Computed values

compound & case & theory & remark & adsorption energy, defined as E(adsorbate/surface) − E(surface) − E(free adsorbate) [eV] \\
\hline
1,3-butadiene adsorbed on hydroxylated α-Al2O3(0001), with 15.3 bridging OH per nm² & coverage 0.73 per nm², intact & RPBE-D3//r²SCAN+rVV10 & not checked against measurements & -0.52 \\